{"formula": "Ta substituting for Co at the coincidence interface of Si-terminated CoSi2(111) with β-Si3N4(0001)", "case": "substituting on the most open Co site, one solute atom per 0.49 nm², matched at 4:1 surface cells, rotated by 0°, Si3N4 strained by -1.2% and -1.2%", "xc": "r²SCAN", "remark": "not checked against measurements; an idealized interface, with no sites tried inside the Si3N4; depends on the coverage, as the cell is narrow", "segregation energy from its most stable form, off the lattice sites beside an empty Co site, in bulk CoSi2 (negative if bound) [eV]": -1.07}